- BaPtGa3 in I4mm, neutral Ga-on-Pt antisite, 25-atom cell: HSE12 DOS near EF (about ±0.4 eV) 0.366 states/eV per atom
- monoclinic Hf5SnSb2 in #15, Al-for-Sn substitution (Al_Sn), 1 of 4 replaced: DFT (LDA) DOS near EF (about ±0.4 eV) 0.697 states/eV per atom
- D022 niobium trialuminide, Ru-for-Nb substitution (Ru_Nb), 1 of 9 replaced: vdW-DF2 DOS near EF (about ±0.4 eV) 0.241 states/eV per atom
- hexagonal HfZr6In in #187, Ta-for-Zr substitution (Ta_Zr) (site 1 of 2), dopant: Ta, 16.7%: DFT-HSE06 DOS near EF (about ±0.4 eV) 0.676 states/eV per atom
- tetragonal RuPt4Cu2Al in #123, neutral Al on the Cu site (Al_Cu) (next to 4 Al and 8 Pt), 32-atom supercell: SOGGA DOS near EF (about ±0.4 eV) 0.951 states/eV per atom
- orthorhombic ThBi in #74, Ge-for-Bi substitution (Ge_Bi) (next to 4 Bi and 8 Th), 1 of 16 replaced: DFT-PBEsol DOS near EF (about ±0.4 eV) 0.960 states/eV per atom
- trigonal TiPtTe4 in #164, Bi-for-Te substitution (Bi_Te) (next to 3 Ti), 1 of 16 replaced: r2SCAN+D3(BJ) (remark: doubtful) DOS near EF (about ±0.4 eV) 0.359 states/eV per atom
- orthorhombic copper aluminate in #70, Ge-for-Cu substitution (Ge_Cu), 1 of 4 replaced: DFT-r2SCAN (remark: doubtful: the cells may differ in a second way, such as a distortion that only some of them made, so their differences needn't come from the stated change) DOS near EF (about ±0.4 eV) 0.249 states/eV per atom
- tetragonal LaY2Pd9 in #123, neutral vacant Pd site (Va_Pd) (site 1 of 4), 24-atom supercell: HISS DOS near EF (about ±0.4 eV) 0.225 states/eV per atom
- Pt3Au2 in P-3m1, Cd substituting for Au, 1 in 14: DFT (LDA) DOS near EF (about ±0.4 eV) 0.944 states/eV per atom
- Ni9Ga2As in P4/mmm, neutral C interstitial, 48-atom cell: DFT-PBEsol DOS near EF (about ±0.4 eV) 0.769 states/eV per atom, total magnetic moment per cell 0.000 μ_B, maximum spin magnetic moment on a single atom 0.000 μ_B
- cubic BaSr3Pd in #221: HISS DOS near EF (about ±0.4 eV) 0.724 states/eV per atom
- rhombohedral TaNb4C5 in #166, neutral vacant C site (Va_C) (site 1 of 3), 40-atom supercell: HISS DOS near EF (about ±0.4 eV) 0.295 states/eV per atom
- rhombohedral Sr2Ca2Zn3 in #166, neutral vacant Zn site (Va_Zn) (11-fold site), 28-atom supercell: DFT-PBEsol DOS near EF (about ±0.4 eV) 0.842 states/eV per atom
- monoclinic NaBaTa2O6 in #12, S-for-O substitution (S_O) (site 2 of 2), 1 of 18 replaced: DFT-r2SCAN DOS near EF (about ±0.4 eV) 0.178 states/eV per atom
- PtPd5Ag4 in P4/mmm, neutral O interstitial, 40-atom cell: DFT-r2SCAN DOS near EF (about ±0.4 eV) 0.734 states/eV per atom